{"formula": "the reaction SiH4* + Cl* → SiH3* + HCl* on Ni/Si-terminated NiSi(111)", "xc": "harmonic transition-state theory on RPBE//rev-vdW-DF2", "remark": "DFT didn't follow the whole path", "log10 of the forward reaction rate per site in s⁻¹ at unit coverages and 200 °C": -3.3, "log10 of the forward reaction rate per site in s⁻¹ at unit coverages and 300 °C": -0.8, "log10 of the forward reaction rate per site in s⁻¹ at unit coverages and 400 °C": 0.9, "log10 of the reverse rate coefficient in s⁻¹ per surface site at 300 °C, for unit coverages of the reacting species": 4.6}
{"formula": "SiH3Cl* → SiH3* + Cl* on O-precovered, Si-terminated tetragonal MoSi2(112) (12.1 O/nm²)", "case": "surface cell area 1.24 nm²", "xc": "optB88-vdW//rev-vdW-DF2", "remark": "the same calculation in rev-vdW-DF2 missed its lab check on clean surfaces' barriers; the layer has a lower arrangement that the search missed; the surface itself rearranges; may include a further rebuilding of the surface", "transition-state level on the energy profile, with the gas-phase reactant as zero [eV]": 0.59}
{"formula": "dissociative electron attachment to gas-phase InCl2(PH3) yielding Cl⁻ and InCl(PH3)", "xc": "ωB97M-V//ωB97X-D3(BJ)", "remark": "not checked against measurements", "thermochemical threshold at 0 K [eV]": -1.46}
{"formula": "ZrSi2", "sg": "No. 63", "case": "[10-1](010) slip, interplanar spacing at the slip plane 1.54 Å, lattice parameters c < a < b", "xc": "RPBE on r2SCAN geometries", "remark": "not checked against measurements", "unstable stacking-fault energy, relaxed only along the normal [mJ/m²]": 1511}
{"formula": "intermediate in the aqueous cleavage of the Si-Cl bond of SiH3-Cl by water", "case": "3 further explicit waters, in pure water, associative path; at this point: adduct", "xc": "ωB97M-V/SMD//B3LYP-D4", "WBI(Si–Cl_leaving)": 0.53, "IAO net charge q(Si) of the central atom [e]": 0.87, "IAO atomic charge on the departing Cl atom [e]": -0.61, "Si-O WBO (newly formed bond)": 0.38}
{"formula": "hydrogen interstitial (H_i) in a-In-Ga-Zn-O with In:Ga:Zn = 2:1:2", "case": "total charge -1, r(H–Zn)₁ = 1.70 Å, r(H–Zn)₂ = 1.83 Å, r(H···O) = 2.54 Å to the nearest O", "xc": "r²SCAN", "remark": "a learned potential made the glass; this method's wavenumbers just missed their lab check", "largest harmonic wavenumber of the hydrogen vibrations [1/cm]": 1392, "net charge on H by Bader partitioning [e]": -0.45}
{"formula": "gaseous CF3OCHF2⁺", "case": "doublet, cation of: difluoromethyl trifluoromethyl ether", "xc": "ωB97X-D3(BJ)", "remark": "the ion is at best metastable", "least positive Hirshfeld partial charge among the fluorine atoms [e]": 0.01, "most positive Hirshfeld charge on a single F atom [e]": 0.03, "net Hirshfeld charge on the CH fragment [e]": 0.44, "net Hirshfeld charge on the O atom [e]": 0.08, "q_Hirshfeld of the C atom not bonded to H [e]": 0.37, "lowest spin population on an individual fluorine atom from Hirshfeld analysis": 0.02}
{"formula": "gaseous AlMe(OtBu)", "case": "name: (tert-butoxo)(methyl)aluminium", "xc": "binary-encounter-Bethe (BEB) theory on Hartree-Fock orbitals with an ωB97M-V threshold", "remark": "not checked against measurements", "k_iz (Maxwellian, T_e = 2 eV) [m³/s]": 8.3e-16, "k_iz (Maxwellian, T_e = 3 eV) [m³/s]": 4.7e-15, "k_iz (Maxwellian, T_e = 5 eV) [m³/s]": 2.5e-14, "k_iz (Maxwellian, T_e = 10 eV) [m³/s]": 1.3e-13}